Simulation summary

With LAK, we obtain for ZrTiPd2 in #123 (-1.5% biaxial strain in the (001) plane) a density of states within about 0.2 eV of the Fermi level of 0.850 states/eV per atom, a mean Fermi velocity of 4.000 10⁵ m/s, an energy relative to the unstrained cell of 4.709 meV/atom and a mean in-plane stress, positive in tension of -2.828 GPa.
Calculations on Cs3NbO4 in #44 (-0.75% biaxial strain in the (001) plane) with PET-OMAD-S (machine-learned potential) yield an energy relative to the unstrained cell of 0.391 meV/atom and a mean in-plane stress, positive in tension of -0.335 GPa.
Calculations on AuAlOSe in #129 with rev-vdW-DF2 yield a formation energy of -0.98 eV per atom.
Calculations on Ti3InN in Pm-3m (+2% biaxial strain in the (001) plane) with SOGGA yield an energy relative to the unstrained cell of 4.157 meV/atom and a mean in-plane stress, positive in tension of 3.375 GPa.
With r2SCAN, we obtain for SnSi5C2 in #25 (+1.8% shear strain between [010] and [100]) a density of states within about 0.2 eV of the Fermi level of 0.245 states/eV per atom, an energy relative to the unstrained cell of 1.290 meV/atom and a shear stress of 1.531 GPa.
With MACE-MPA-0 (machine-learned potential), we obtain for Hf3Bi2Sb in #63 a shear modulus (Hill average) of 45.09 GPa, a Young's modulus (Hill average) of 114.5 GPa, a Poisson's ratio (Hill average) of 0.270, a longitudinal speed of sound in a polycrystal of 3.398 km/s, a transverse speed of sound in a polycrystal of 1.909 km/s and an elastic Debye temperature of 219.1 K.
Calculations on LiFeBr2I2 in C2 (-1.5% biaxial strain in the (001) plane) with HSE06 yield a longest distance from I to its first shell of neighbours of 2.807 Å and a strain normal to the (001) plane of 1.089 %.
Calculations on RhAlCu2 in #25 (-2% biaxial strain in the (001) plane) with LAK yield a density of states within about 0.2 eV of the Fermi level of 0.375 states/eV per atom.
Calculations on MgZnO2 in #12 with r2SCAN yield a lattice constant a of 19.65 Å, a lattice constant b of 2.998 Å, a lattice constant c of 5.185 Å, a density of 5.312 g/cm³, a mean distance to the nearest neighbour of 2.106 Å and a β of the conventional cell of 95.03 °.
With revTPSS, we obtain for Mo2Co in I4/mcm a calculated band gap of 0.00 eV.
Calculations on C4Se6 in #14 with DD-RSH-CAM+SOC yield a calculated smallest direct gap of 2.149 eV and a median energy of the optical transitions of 5.216 eV.
With PBEsol, we obtain for BaTiH4 in #166 (remark: without LO-TO splitting) a highest zone-center phonon of 1590 cm⁻¹.
Calculations on cubic Laves phase PuRh2 with HSE06 yield a density of states within about 0.2 eV of the Fermi level of 1.092 states/eV per atom, a spin polarisation near the Fermi level of 70.26 % and a largest spin moment on one atom of 4.958 μB.
With MACE-MPA-0 (machine-learned potential), we obtain for TaLi5Zn4 in #123 an elastic constant C11 of 88.80 GPa, an elastic constant C12 of 28.36 GPa, an elastic constant C13 of 29.71 GPa, an elastic constant C33 of 42.53 GPa and an elastic constant C44 of 33.56 GPa.
Calculations on AgGe2As3 in #44 with PET-OMat-S (machine-learned potential) yield a bulk modulus of 54 GPa.
With LDA, we obtain for YPd2Pb2 in #139 a density of states within about 0.2 eV of the Fermi level of 0.544 states/eV per atom.